First-principles data

DD-PBE0 on HSE06 geometries predicts that Al on Si's site next to a vacancy of Si in diamond cubic Si (space group Fd-3m) (charge -1, spin 1, about D3d symmetry, nucleus: Si with 4 Si at 2.35 to 2.36 Å, 3.96 Å from the atom with the most spin, mean of 12 alike) (remark: the ground state is unsure) has a net spin on the atom (in its Voronoi cell) of 0.020 electrons.